With r2SCAN+rVV10, we obtain for a C atom (in C7H11NZr; bonded to 3 H and N; one of 2 alike) of the adsorbed product of the step O-H* + O-Zr(C5H5)(NMe2)2* → (O)2Zr(C5H5)(NMe2)* + HNMe2 (earlier: ZrCp(NMe2)3 binds at O-H and loses NMe2 as HNMe2) on amorphous SiO2 with 4.1 OH groups/nm² (surface coverage 0.69 nm⁻²) (remark: one small patch, and a learned potential made the glass; the surface is metastable, as it has a lower form; the product may have lower forms) a shortest bond length C-H of 1.09 Å, a longest bond length C-H of 1.10 Å, a bond length C-N of 1.46 Å and a height above the adsorbate-free surface's top heavy atom of 2.2 Å.